Computed values

With DFT-HSE06, we obtain for Al on Ga's site next to interstitial N in wurtzite GaN (P63mc) (charge +1, spin 1, about Cs symmetry, nucleus: Ga with 4 N at 1.90 to 1.96 Å, 1.96 Å from the atom with the most spin, mean of 2 alike) a ⁶⁹Ga quadrupole coupling constant of 47.3 MHz, an EFG asymmetry parameter η of 0.15, a ∫(ρ↑ − ρ↓) dV over the atom's Voronoi cell of 0.030 electrons, a s-orbital spin population in the atom's PAW sphere of 0.005 electrons, a p-orbital spin population in the atom's PAW sphere of 0.024 electrons and a d contribution to the site's PAW-sphere spin magnetisation of 0.013 electrons.